Q: What does r2SCAN give for orthorhombic AgMg2GaSe4 (#31)?
A: The shear modulus is 17 GPa and the Young's modulus is 47 GPa.

Task: estimate the PBEsol result for orthorhombic Ca3Au2Bi2 (#65).
Answer: shear modulus 20 GPa and Young's modulus 53 GPa

Q: What does r2SCAN give for cubic Re12Os17 (#217)?
A: The shear modulus is 68 GPa and the Young's modulus is 193 GPa.

Q: What does r2SCAN give for UNbC2 (R-3m)?
A: The shear modulus is 140 GPa and the Young's modulus is 346 GPa.